When MgO (Fm-3m) is measured, the formation enthalpy is -601.6 kJ/mol. r²SCAN gives cubic magnesium oxide in No. 205 a ΔE$_f$ of -2.62 eV/atom. r²SCAN gives K2Co2Si2O7(O2) in P-1 a net magnetization of 0.00 μB per atom. r2SCAN+U predicts that orthorhombic Ru$_2$TiO$_6$ in No. 58 has a ΔE$_f$ of -1.92 eV/atom. r²SCAN gives Nd2AlMoO6 in P21/c a shear elastic modulus of 82 GPa and an E of 216 GPa. r2SCAN+rVV10 gives monoclinic MoGa$_2$O$_6$ in No. 14 a mean atomic volume of 11.1 Å^3/atom. r2SCAN+rVV10 predicts that trigonal AlScPdTe$_5$ in No. 164 has a ΔE$_f$ of -0.73 eV/atom. r2SCAN+rVV10 predicts that a (10$\bar{1}$)-oriented surface of monoclinic BiPt$_2$NaFr$_3$Sb$_3$ in No. 6 (remark: may be polar) has a surface energy σ of 0.27 J/m^2. HSE06+D3 predicts that monoclinic SnCoBi$_2$O$_6$ in No. 14 has a computed direct gap E$_g$^dir of 3.80 eV and a mass per unit volume of 9.24 g/cm3. HSE predicts that orthorhombic carbon subsulfide in No. 64 has a computed direct gap E$_g$^dir of 2.55 eV. r²SCAN gives monoclinic Al$_3$O$_5$H in No. 9 a shear elastic modulus of 159 GPa and an E of 387 GPa. r2SCAN+D4 gives the (0001) surface of As2PoSe2 in R-3m a surface energy σ of 0.17 J/m^2. r²SCAN gives tetragonal Ir$_3$PaB$_2$ in No. 123 a ΔE$_f$ of -0.31 eV/atom. r²SCAN gives U2Ir3Zn in P63/mmc a mean atomic volume of 17.4 Å^3/atom. r2SCAN+U gives CsCe2Cl6 in C2 a ΔE$_f$ of -2.57 eV/atom. a test of r2SCAN+U's magnetic order (no splitting calculated) gives monoclinic copper metasilicate in No. 15 (remark: not an altermagnet) an average altermagnetic spin splitting (HSE06) of 0.000 eV. r2SCAN+rVV10 gives trigonal Cu$_2$Se$_3$ in No. 164 (spin polarisation off) a mass per unit volume of 6.03 g/cm3, an E$_{coh}$ of 3.41 eV/atom and a DOS at E$_F$ of 0.492 per eV per atom. r2SCAN+rVV10 gives triclinic Sb$_2$SiS$_5$ in No. 2 a computed band gap of 1.11 eV. r²SCAN predicts that hexagonal Ti$_8$C$_3$N in No. 186 has a shear elastic modulus of 87 GPa and an E of 223 GPa. r²SCAN gives V2NiPtSi2 in Pmn21 a largest local moment of 1.73 μ_B, a μ_0M_s of 0.00 T, an absolute DOS spin polarization at E$_F$ of 11 % and a FM stabilisation energy against the most favourable competing order of -115 meV per magnetic atom. the RPA on the bulk modulus (on r2SCAN's orbitals) predicts that orthorhombic HfY$_3$N$_4$ in No. 65 has a B$_{RPA}$ of 196 GPa. vdW-DF-cx predicts that rhombohedral Ge$_6$AsTe$_6$Br$_3$ in No. 160 has a mean atomic volume of 31.3 Å^3/atom. r²SCAN gives tetragonal PtMnLi in No. 123 a mean atomic volume of 14.4 Å^3/atom. r²SCAN predicts that CoPd5Ge3 in Amm2 has a mass per unit volume of 10.18 g/cm3, an energy above the convex hull of competing phases of 43 meV atom⁻¹, an E$_{coh}$ of 4.50 eV/atom and a DOS at E$_F$ of 0.30 per eV per atom. r2SCAN+rVV10 predicts that tetragonal AlHgMgCuSe$_4$ in No. 82 has a mean atomic volume of 24.2 Å^3/atom.